Calculated properties

OFR2 predicts that Mo2CuNi (Pmm2, #25) (on the lattice of Mo2IrNi) has a computed electronic band gap of 0.00 eV.